First-principles data

Task: estimate the hybrid DFT (HSE06) result for Sr on Al's site in wurtzite AlN in P63mc (charge +1, spin 1, about Cs symmetry, nucleus: Al with 4 N at 1.85 to 1.90 Å, 1.9 Å from the atom with the most spin, mean of 4 alike) (remark: the isotropic part lacks core polarization).
Answer: principal ²⁷Al hyperfine coupling of smallest magnitude -12.4 MHz, aluminum-27 A-tensor principal value ranked second by magnitude -13.5 MHz and principal ²⁷Al hyperfine coupling of largest magnitude -13.7 MHz